Computed values

| Crystal | Symmetry | Case | Functional | Result |
|---|---|---|---|---|
| M'-lutetium tantalate | - | zirconium at the tantalum position | the study of a defect (r2SCAN, against HSE06's band edges, with one trapped carrier's self-interaction removed) | defect formation energy E_f (EF at midgap, most favorable chemical potentials) -0.07 eV |
| rhombohedral Lu3AlO6 | R-3, No. 148 | zinc at an interstitial site | the study of a defect (r2SCAN, against HSE06's band edges) | defect formation energy E_f (EF at midgap, most favorable chemical potentials) 2.73 eV; interstitial formation energy at mid-gap (elemental reference) 2.73 eV |
| open-framework silicon (Si24) | - | phosphorus on a lattice site | the study of a defect (r2SCAN, against HSE06's band edges) | defect formation energy E_f (EF at midgap, most favorable chemical potentials) 0.23 eV; E_form (lowest-energy defect site, midgap EF, growth conditions favouring the defect) 0.23 eV |
| monoclinic barium pentatitanate | P2_1/c, No. 14 | tantalum at an interstitial site | the study of a defect (r2SCAN, against HSE06's band edges) | defect formation energy E_f (EF at midgap, most favorable chemical potentials) -6.01 eV |
| ilmenite-type magnesium metastannate | - | scandium at the tin position | the study of a defect (r2SCAN, against HSE06's band edges, with one trapped carrier's self-interaction removed) | defect formation energy E_f (EF at midgap, most favorable chemical potentials) 1.15 eV |
| cubic In7AlAs8 | F-43m, No. 216 | iron at an interstitial site | the study of a defect (r2SCAN+rVV10, against HSE06's band edges) | defect formation energy E_f (EF at midgap, most favorable chemical potentials) 1.72 eV; interstitial formation energy at mid-gap (elemental reference) 1.72 eV |
| orthorhombic silver thiophosphate | Pmn2_1, No. 31 | magnesium at an interstitial site | the study of a defect (r2SCAN, against HSE06's band edges) | defect formation energy E_f (EF at midgap, most favorable chemical potentials) 2.45 eV; interstitial formation energy at mid-gap (elemental reference) -0.48 eV |
| orthorhombic RbBa2As5 | Cmc2_1, No. 36 | hydrogen at an interstitial site | the study of a defect (r2SCAN+rVV10, against HSE06's band edges) | defect formation energy E_f (EF at midgap, most favorable chemical potentials) 1.22 eV |
| monoclinic Ba2Cu2S3 | C2/m, No. 12 | carbon at an interstitial site | the study of a defect (r2SCAN+rVV10, against HSE06's band edges) | defect formation energy E_f (EF at midgap, most favorable chemical potentials) 3.97 eV; interstitial formation energy at mid-gap (elemental reference) 3.97 eV |
| marcasite iron ditelluride | - | gold at the iron position | the study of a defect (r2SCAN, against HSE06's band edges) | defect formation energy E_f (EF at midgap, most favorable chemical potentials) 1.46 eV |
| Ga4SnSb2Se | I-42m | Fe on Ga's site | the study of a defect (r2SCAN+rVV10, against HSE06's band edges) | defect formation energy E_f (EF at midgap, most favorable chemical potentials) 2.05 eV |
| monoclinic Li5TaO5 | C2/m, No. 12 | tin at the tantalum position | the study of a defect (r2SCAN, against HSE06's band edges, with one trapped carrier's self-interaction removed) | defect formation energy E_f (EF at midgap, most favorable chemical potentials) -0.10 eV |
| LaY3O6 | Ia-3 | interstitial Br | the study of a defect (r2SCAN, against HSE06's band edges) | defect formation energy E_f (EF at midgap, most favorable chemical potentials) 4.32 eV; interstitial formation energy at mid-gap (elemental reference) 3.00 eV |
| CoSb2-type iridium pernitride | - | sodium at an interstitial site | the study of a defect (r2SCAN, against HSE06's band edges) | defect formation energy E_f (EF at midgap, most favorable chemical potentials) 7.45 eV; interstitial formation energy at mid-gap (elemental reference) 6.94 eV |
| tetragonal CuZn2GaTe4 | I-42m, No. 121 | chromium at the gallium position | the study of a defect (r2SCAN, against HSE06's band edges) | defect formation energy E_f (EF at midgap, most favorable chemical potentials) 0.95 eV |
| Ca6Ge2O | P21/c | interstitial Ni | the study of a defect (r2SCAN, against HSE06's band edges) | defect formation energy E_f (EF at midgap, most favorable chemical potentials) 0.79 eV; interstitial formation energy at mid-gap (elemental reference) 0.54 eV |
| PbCl2-type calcium fluoride | - | copper at an interstitial site | the study of a defect (r2SCAN, against HSE06's band edges) | defect formation energy E_f (EF at midgap, most favorable chemical potentials) 3.98 eV; formation energy of interstitial Cu at mid-gap, referenced to elemental Cu 3.98 eV |
| orthorhombic SrLaGa3O7 | Cmm2, No. 35 | chlorine at an interstitial site | the study of a defect (r2SCAN, against HSE06's band edges) | defect formation energy E_f (EF at midgap, most favorable chemical potentials) 1.49 eV; formation energy of interstitial Cl at mid-gap, referenced to elemental Cl 0.09 eV |
| trigonal barium tetragermanate | P321, No. 150 | vanadium at the germanium position | the study of a defect (r2SCAN, against HSE06's band edges) | defect formation energy E_f (EF at midgap, most favorable chemical potentials) 0.02 eV |
| rhombohedral Bi4Te3Se3 | R3m, No. 160 | cadmium at an interstitial site | the study of a defect (r2SCAN+rVV10, against HSE06's band edges) | defect formation energy E_f (EF at midgap, most favorable chemical potentials) 0.28 eV; interstitial formation energy at mid-gap (elemental reference) -0.44 eV |
| trigonal MgZn7O8 | P3m1, No. 156 | thallium at the magnesium position | the study of a defect (r2SCAN, against HSE06's band edges, with one trapped carrier's self-interaction removed) | defect formation energy E_f (EF at midgap, most favorable chemical potentials) 0.28 eV |
| zircon (ZrSiO4) | - | sodium at an interstitial site | the study of a defect (r2SCAN, against HSE06's band edges) | defect formation energy E_f (EF at midgap, most favorable chemical potentials) 1.67 eV; interstitial formation energy at mid-gap (elemental reference) 0.89 eV |
| monoclinic sodium indium tungstate | P2/c, No. 13 | nitrogen at the oxygen position | the study of a defect (r2SCAN, against HSE06's band edges) | defect formation energy E_f (EF at midgap, most favorable chemical potentials) 2.36 eV |
| Si2ON2 | Cmc21 | interstitial Li | the study of a defect (r2SCAN, against HSE06's band edges, with one trapped carrier's self-interaction removed) | defect formation energy E_f (EF at midgap, most favorable chemical potentials) 0.52 eV; interstitial formation energy at mid-gap (elemental reference) -0.75 eV |
| rhombohedral Bi3SbTe6 | R-3m, No. 166 | fluorine at an interstitial site | the study of a defect (r2SCAN+rVV10, against HSE06's band edges) | defect formation energy E_f (EF at midgap, most favorable chemical potentials) 0.84 eV; interstitial formation energy at mid-gap (elemental reference) -2.49 eV |
| tetragonal MgGa2GeN4 | I-42m, No. 121 | manganese at an interstitial site | the study of a defect (r2SCAN, against HSE06's band edges) | defect formation energy E_f (EF at midgap, most favorable chemical potentials) 3.88 eV; interstitial formation energy at mid-gap (elemental reference) 3.40 eV |
| hexagonal InAlO3 | P6_3/mmc, No. 194 | manganese at an interstitial site | the study of a defect (r2SCAN, against HSE06's band edges) | defect formation energy E_f (EF at midgap, most favorable chemical potentials) 2.86 eV; interstitial formation energy at mid-gap (elemental reference) 1.93 eV |
| orthorhombic lead(II) oxide | - | copper at the lead position | the study of a defect (r2SCAN+rVV10, against HSE06's band edges) | defect formation energy E_f (EF at midgap, most favorable chemical potentials) 0.99 eV |
| monoclinic Mg2Sn2AsP3 | C2, No. 5 | iron at the tin position | the study of a defect (r2SCAN+rVV10, against HSE06's band edges) | defect formation energy E_f (EF at midgap, most favorable chemical potentials) 2.43 eV; E_form (lowest-energy defect site, midgap EF, growth conditions favouring the defect) 2.43 eV |
| vysotskite (palladium sulfide) | - | germanium at the palladium position | the study of a defect (r2SCAN, against HSE06's band edges) | defect formation energy E_f (EF at midgap, most favorable chemical potentials) -0.05 eV |
| orthorhombic Hg2BeTe3 | Cmc2_1, No. 36 | phosphorus at the tellurium position | the study of a defect (r2SCAN+rVV10, against HSE06's band edges) | defect formation energy E_f (EF at midgap, most favorable chemical potentials) 0.49 eV; E_form (lowest-energy defect site, midgap EF, growth conditions favouring the defect) 0.49 eV |
| MgZrO3 | R3c | interstitial S | the study of a defect (r2SCAN, against HSE06's band edges) | defect formation energy E_f (EF at midgap, most favorable chemical potentials) 4.58 eV; interstitial formation energy at mid-gap (elemental reference) 4.58 eV |